Computed values

We ran HSE06 on tetragonal intermetallic MoCu6Zn (P4/mmm) and found that its formation energy from the elements is 0.25 eV/atom.
We ran GGA-PBEsol on cubic rubidium gallium hydride Rb3GaH6 (Fm-3m) and found that its formation energy from the elements is -0.12 eV/atom.
We ran LDA on tetragonal intermetallic Rh5Au (P4/mmm) and found that its formation energy from the elements is 0.08 eV/atom.
When orthorhombic ordered ZrS0.5Se0.5Te (Imm2) is calculated with N12, the formation energy from the elements is -0.91 eV/atom.
When orthorhombic potassium sodium iodide K2NaI3 (Immm) is calculated with PET-OMat-S (machine-learned potential), the formation energy from the elements is -1.51 eV/atom.
When monoclinic intermetallic Sc3Hf2ZrIr6 (C2/m) is calculated with GGA-PBEsol, the formation energy from the elements is -0.93 eV/atom.
We ran WC on monoclinic ordered Ga2Se1.5S0.5Te (Cm) (remark: doubtful: it includes the strain energy of another functional's geometry) and found that its formation energy from the elements is -0.49 eV/atom.
When tetragonal gold indium sulfide AuInS2 (P42/m) is calculated with r2SCAN+rVV10 (remark: doubtful: it includes the strain energy of another functional's geometry), the formation energy from the elements is -0.46 eV/atom.
When ZrCo5 (F-43m) is calculated with r2SCAN+rVV10, the formation energy from the elements is -0.13 eV/atom.
When orthorhombic O4SbTa (Cmc21) is calculated with r2SCAN+D3(BJ)-ATM (remark: doubtful: it includes the strain energy of another functional's geometry), the formation energy from the elements is -2.38 eV/atom.
We ran AM05 on orthorhombic ordered Sr2Zn0.5Cd0.5 (Cmmm) (remark: doubtful: it includes the strain energy of another functional's geometry) and found that its formation energy from the elements is -0.14 eV/atom.
We ran r2SCAN+D3(BJ) on hexagonal BrHILu (P63mc) and found that its formation energy from the elements is -1.63 eV/atom.